optB88-vdW//rev-vdW-DF2 run on reaction AlCpI* → AlI* + (Cp)* on Al/Cu-terminated η2-CuAl(001) (axes b < c < a) (remark: the same calculation in rev-vdW-DF2 missed its lab check; an adsorbate has partly split; the saddle has no imaginary mode on a rigid slab) finished: energy barrier for the surface reaction from the adsorbed initial state = 0.10 eV